According to r2SCAN+rVV10, the etch step (*O)3SiF + HF(g) → (*O)2SiF2 + *OH (HF breaking the Si-O back bond) on α-cristobalite SiO2(101) with 4.9 NH2 per nm² (1.63 nm² cell) (remark: the surface is metastable, as it has a lower form) has a change in outward dipole moment per cell from the initial surface to the adsorbed products of 0.00 e Å.
According to r2SCAN+rVV10, the reaction NH2* + H* → NH3(g) (recombinative desorption) at two neighbouring top atoms (Ga-NH2 and Ga-H) on otherwise hydrogen-covered Al0.5Ga0.5N(0001) surface (one top atom in four left bare, the rest capped with H, 1.02 nm² cell) (remark: one random arrangement of the alloy; the surface rearranged as it relaxed) has a Δμz per cell at the TS relative to the surface before reaction (z along the outward normal) of -0.01 e Å and a Δμz per cell (z outward, surface after the step minus surface before, any gaseous product removed) of -0.29 e Å.
According to r2SCAN+rVV10, the etch step *GaF + HCl(g) → *GaF-Cl + H (on 1 N) (HCl splitting its H-Cl bond) on (10-10) face of GaN with one F adsorbed on each topmost Ga site and one H on each topmost N site (supercell cross-section 0.99 nm²) has a change in outward dipole moment per cell from the initial surface to the adsorbed products of 0.14 e Å.
According to r2SCAN+rVV10, the reaction CH3* + H* → CH4(g) (recombinative desorption) at two top atoms that face each other across a trough (Ga-CH3 and P-H) on otherwise adsorbate-free GaP(110) (slab area 1.25 nm² per cell) has a Δμz per cell at the TS relative to the surface before reaction (z along the outward normal) of 0.10 e Å and a Δμz per cell (z outward, surface after the step minus surface before, any gaseous product removed) of -0.07 e Å.
At the r2SCAN+rVV10 level, the etch step Cl2(g) → Cl (held as an anion, near the surface but with no covalent bond to it) + Cl (on the site's neighbour Ge and the site's own Si), with the surface's Ge-Si (the named bond) parted (the first reaction of Cl2 near the Si-Ge dimer bond of (*Ge)2(*GeCl)SiCl) on Si0.5Ge0.5(100)(2×1) with two Cl per dimer (one on each atom) (near the site: one Ge that starts bonded to Cl at 2.16, Si at 2.40, Si at 2.41 and Si at 2.46 Å, 1.22 nm² cell) (remark: one random arrangement of the alloy) shows a transition-state shift in the cell's outward dipole moment, referenced to the surface before the step of -0.06 e Å, a Hirshfeld charge on the reacting Ge atom at the transition state of 0.11 e and a change in outward dipole moment per cell from the initial surface to the adsorbed products of -0.64 e Å.
At the r2SCAN+rVV10 level, the reaction H2O(g) → OH* + H* (dissociative adsorption; OH goes to the In atom and H to the P atom) at two bonded surface atoms (bare In and bare P) on clean InP(110) slab (slab area 1.47 nm² per cell) shows a change in the cell's outward dipole with the products adsorbed, from the surface before the step of 0.33 e Å.
According to r2SCAN+rVV10, the etch step (*Si)(*SiH)2SiH + H(g) → Si-H-Si, with the radical bridging the two atoms whose bond has parted (H• breaking the Si-Si chain bond) on Si(110), with one H on each top Si atom (1.25 nm² cell) has a Δμ per cell along the outward normal (final minus initial surface, any gaseous product removed) of 0.03 e Å.
At the r2SCAN+rVV10 level, the etch step (*Ge)2(*GeH)Ge(NH2) + H2O(g) → (*Ge)2Ge(NH2)(OH) + *GeH2 (H2O breaking the Ge-Ge dimer bond) on Ge(100)-(2×1), with one H on each dimer atom (1.28 nm² cell) shows a transition-state shift in the cell's outward dipole moment, referenced to the surface before the step of 0.01 e Å, a Hirshfeld charge on the reacting O atom at the transition state of -0.22 e, a Hirshfeld charge on the reacting H atom at the transition state of 0.09 e and a change in outward dipole moment per cell from the initial surface to the adsorbed products of 0.03 e Å.